Computed values

* (0001) 2H-silver surface, 12.0 Å slab: GGA-PBE mean density of states in a window of roughly ±0.2 eV centred on EF 0.296 states/eV per atom